First-principles data

According to PBEsol+SOC, Ni₃Pt (R3̄m, #166) (+4.5% shear deformation between [11̄00] and [0001]) has a DOS within ~0.2 eV of EF of 1.683 states/eV per atom, a largest atomic spin magnetic moment of 0.699 Bohr magnetons and a maximum absolute site-resolved orbital moment m_orb of 0.062 Bohr magnetons.
At the r2SCAN level, Ir3Pt (R-3m) shows a DOS within ~0.2 eV of EF of 1.026 states/eV per atom and an average vF of 5.479 10⁵ m/s.
At the r2SCAN level, Sr2Rh3Zn (R-3m) (on the lattice of La2Rh3Zn) shows a DOS within ~0.2 eV of EF of 0.584 states/eV per atom, an unscreened plasma energy averaged over polarisation directions of 3.091 eV, an ωp (basal plane) of 3.623 eV, a bare c-axis plasma frequency ωp,c of 1.551 eV, a ρ × λ (directional average) of 23.20 10⁻¹⁶ Ω m² and a ρλ perpendicular to the c-axis of 17.05 10⁻¹⁶ Ω m².
According to r2SCAN, delafossite CoPdO₂ (R3̄m, #166) (biaxially strained by -1.6% in the (101̄0) plane) has a DOS within ~0.2 eV of EF of 0.113 states/eV per atom, an energy difference ΔE with respect to the unstrained lattice of 8.292 meV per atom and an average in-plane normal stress (+ tensile, − compressive) of -8.474 GPa.
According to HSE06, HfSi₂ (P6₂22, #180) has a DOS within ~0.2 eV of EF of 0.287 states/eV per atom.
At the r2SCAN level, RhIr₃ (P4/mmm, #123) shows a DOS within ~0.2 eV of EF of 0.980 states/eV per atom, an average vF of 5.796 10⁵ m/s, an unscreened plasma energy averaged over polarisation directions of 9.547 eV, an ωp (basal plane) of 9.692 eV, a bare c-axis plasma frequency ωp,c of 9.249 eV and a ρ × λ (directional average) of 4.088 10⁻¹⁶ Ω m².
According to HSE06, IrNi5 (Cmmm) (remark: doubtful: the cell isn't fully relaxed) has a DOS within ~0.2 eV of EF of 0.240 states/eV per atom, a spin polarisation near the Fermi level of -1.78 % and a largest atomic spin magnetic moment of 1.056 Bohr magnetons.
According to r2SCAN, MgAgZn (I4mm) has a DOS within ~0.2 eV of EF of 0.238 states/eV per atom, an average vF of 12.04 10⁵ m/s, an unscreened plasma energy averaged over polarisation directions of 7.779 eV, an ωp (basal plane) of 8.236 eV, a bare c-axis plasma frequency ωp,c of 6.772 eV and a ρ × λ (directional average) of 10.16 10⁻¹⁶ Ω m².
At the SCAN level, Co₄NbSc (F4̄3m, #216) ((110) plane strained biaxially by +2%, remaining dimensions unchanged) shows a DOS within ~0.2 eV of EF of 1.299 states/eV per atom.
At the HSE12 level, InRuLi₂ (F4̄3m, #216) shows a DOS within ~0.2 eV of EF of 0.354 states/eV per atom, an average vF of 6.256 10⁵ m/s, a Hill-averaged shear modulus GH of 28.52 GPa, a VRH-averaged elastic modulus E of 76.76 GPa, a c11 of 98.54 GPa and a c12 of 75.12 GPa.
At the LDA (VWN) level, Pt₂ZnNb (P4/mmm, #123) shows a DOS within ~0.2 eV of EF of 0.822 states/eV per atom and an average vF of 3.212 10⁵ m/s.
According to AM05, SrPd (Cmcm) has a DOS within ~0.2 eV of EF of 0.285 states/eV per atom and an average vF of 3.504 10⁵ m/s.